First-principles data

Calculations on Cd$_{2}$Zn$_{4}$S$_{5}$Se in No. 8 with HSE06 yield a calculated widest gap near the Fermi level of 1.650 eV and a calculated gap between filled and empty levels of 1.650 eV.
Calculations on stannite Cu$_{2}$CdSiTe$_{4}$ in No. 121 with revPBE0 yield a calculated widest gap near the Fermi level of 2.089 eV and a calculated gap between filled and empty levels of 2.089 eV.
With r²SCAN+D3(BJ)-ATM, we obtain for a neutral Se-on-S antisite (SeS) in Rb$_{2}$PdSSe in No. 36 (supercell of 30 atoms) a calculated widest gap near the Fermi level of 1.257 eV and a calculated gap between filled and empty levels of 1.257 eV.
Calculations on a neutral native Sn interstitial (Sn$_\text{i}$) in SnGe$_{4}$O$_{9}$ in No. 5 (supercell of 28 atoms) with r2SCAN yield a calculated widest gap near the Fermi level of 1.059 eV and a calculated gap between filled and empty levels of 0.145 eV.
Calculations on AgIn3P2Se2 in P-4m2 with HSE06 yield a calculated widest gap near the Fermi level of 0.921 eV and a calculated gap between filled and empty levels of 0.921 eV.
Calculations on Ga substituting for Zn (GaZn) in Cd$_{2}$ZnS$_{2}$Se in No. 8 (sublattice concentration 1/5) with LDA yield a calculated widest gap near the Fermi level of 0.886 eV and a calculated gap between filled and empty levels of 0.000 eV.
With vdW-DF3-opt2, we obtain for In substituting for Ge (InGe) (site 1 of 3) in ordered Ge$_{0.6}$Si$_{0.4}$ in No. 15 (sublattice concentration 1/18) a calculated widest gap near the Fermi level of 0.349 eV and a calculated gap between filled and empty levels of 0.000 eV. Experiment gives Ge0.6Si0.4 (alloy, amorphous) an optical gap of 1.53 eV (film, hydrogenated (about 10 at.% H), E04 gap (absorption 10^4 cm-1), photothermal deflection spectroscopy).
Calculations on a neutral S-on-Se antisite (SSe) in Cd$_{3}$ZnS$_{3}$Se in No. 38 (supercell of 32 atoms) with r²SCANh yield a calculated widest gap near the Fermi level of 1.938 eV and a calculated gap between filled and empty levels of 1.938 eV.
With r²SCAN+D3(BJ), we obtain for La$_{2}$GeI$_{2}$ in No. 166 a calculated widest gap near the Fermi level of 0.626 eV and a calculated gap between filled and empty levels of 0.626 eV.
With HSE06, we obtain for P substituting for Se (PSe) (site 3 of 3) in ordered CdSe$_{0.75}$Te$_{0.25}$ in No. 6 (sublattice concentration 1/12) a calculated widest gap near the Fermi level of 1.164 eV and a calculated gap between filled and empty levels of 0.000 eV.
Calculations on a neutral S-on-Se antisite (SSe) (site 2 of 2) in Ge$_{6}$S$_{3}$Se$_{2}$Te in No. 8 (supercell of 36 atoms) with HSE06 yield a calculated widest gap near the Fermi level of 0.672 eV and a calculated gap between filled and empty levels of 0.672 eV.
Calculations on GaAlPSb in No. 6 with HSE06 yield a calculated widest gap near the Fermi level of 0.654 eV and a calculated gap between filled and empty levels of 0.654 eV.